At the HSE06 hybrid DFT level, rhombohedral RhCrO3 (R3c, #161) shows a magnetization M of 0.6 μ_B/atom. At the r2SCAN meta-GGA level, antifluorite rubidium selenide (Fm-3m, #225) shows a magnetization M of 0.0 μ_B/atom. According to r2SCAN meta-GGA, Li2Ti2Ge2O9 (P-3c1) has a magnetization M of 0.0 μ_B/atom. According to r2SCAN meta-GGA, PtAuGaSi (Pmn21) has a magnetization M of 0.0 μ_B/atom.